Q: What does MACE-MPA-0 (machine-learned potential) give for monoclinic TeSe<sub>3</sub>O<sub>8</sub> [C2]?
A: The mean atomic volume is 15.8 Å³/atom.

Task: estimate the r2SCAN result for orthorhombic PbSn<sub>2</sub>S<sub>3</sub> [Immm].
Answer: mean atomic volume 25.2 Å³/atom

Task: estimate the r2SCAN result for trigonal Fe<sub>2</sub>Co [P-3m1] ((0001) plane strained biaxially by -2.4%).
Answer: mean atomic volume 11.1 Å³/atom

Task: estimate the r2SCAN result for Pb2NbTaO6 [P4/mmm].
Answer: mean atomic volume 13.4 Å³/atom

Task: estimate the r2SCAN result for orthorhombic ScTaPd<sub>6</sub> [Cmmm].
Answer: mean atomic volume 15.4 Å³/atom

Task: estimate the r2SCAN result for cubic RhPtAgAl [F-43m].
Answer: mean atomic volume 15.1 Å³/atom

Q: What does r2SCAN give for orthorhombic MnCoNi<sub>14</sub> [Amm2]?
A: The mean atomic volume is 10.7 Å³/atom.

Q: What does MACE-MPA-0 (machine-learned potential) give for delafossite PdCoO2 [R-3m] (-2% uniaxial strain along [0001])?
A: The mean atomic volume is 10.9 Å³/atom.

Task: estimate the r2SCAN result for tetragonal Pt<sub>6</sub>CdAl [P4/mmm].
Answer: mean atomic volume 15.4 Å³/atom

Q: What does PBEsol give for monoclinic Hg<sub>2</sub>PbBi<sub>5</sub> [Cm]?
A: The mean atomic volume is 29.2 Å³/atom.

Task: estimate the PBEsol result for trigonal NiAgAu<sub>2</sub>In<sub>2</sub> [P3m1].
Answer: mean atomic volume 17.3 Å³/atom

Q: What does PET-OMat-S+D3(BJ) (machine-learned potential) give for monoclinic C<sub>2</sub>H<sub>9</sub>N<sub>4</sub>Te<sub>4</sub>P [Cc]?
A: The mean atomic volume is 15.8 Å³/atom.

Task: estimate the HSEsol result for tetragonal HfCoGe<sub>2</sub> [P4/nmm].
Answer: mean atomic volume 15.2 Å³/atom

Q: What does r2SCAN give for orthorhombic Mo<sub>4</sub>RhPt<sub>2</sub>Ni [Amm2]?
A: The mean atomic volume is 14.6 Å³/atom.

Task: estimate the r2SCAN result for monoclinic PbGe<sub>3</sub>SSe<sub>3</sub> [Cm].
Answer: mean atomic volume 24.8 Å³/atom

Task: estimate the r2SCAN result for tetragonal LaMn<sub>2</sub>SiGeC [P4mm].
Answer: mean atomic volume 15.7 Å³/atom

Task: estimate the r2SCAN result for monoclinic Mg<sub>8</sub>Pt<sub>4</sub>Pd<sub>2</sub>LiZn [P2/m].
Answer: mean atomic volume 15.9 Å³/atom

Task: estimate the r2SCAN result for hexagonal Mg<sub>3</sub>PdGa<sub>2</sub>Al<sub>3</sub> [P-62m].
Answer: mean atomic volume 17.7 Å³/atom

Task: estimate the r2SCAN result for Zr4Mn2Ir4NiPtAl4 [I-42m].
Answer: mean atomic volume 15.3 Å³/atom

Q: What does SevenNet-l3i5 (machine-learned potential) give for orthorhombic Zr<sub>4</sub>P<sub>3</sub>O [Cmmm]?
A: The mean atomic volume is 17.4 Å³/atom.

Q: What does r2SCAN give for orthorhombic La<sub>2</sub>NiSe<sub>4</sub> [Fmmm]?
A: The mean atomic volume is 24.7 Å³/atom.

Q: What does HSE06 give for tetragonal Cu<sub>2</sub>InGaS<sub>4</sub> [I-42m] (external pressure of 4.5 GPa)?
A: The mean atomic volume is 19.0 Å³/atom.

Q: What does rVV10 give for rhombohedral Pd<sub>2</sub>Se<sub>3</sub> [R-3m] (external pressure of 2 GPa)?
A: The mean atomic volume is 19.8 Å³/atom.

Task: estimate the r2SCAN result for triclinic SnSiGeO<sub>6</sub> [P1].
Answer: mean atomic volume 14.4 Å³/atom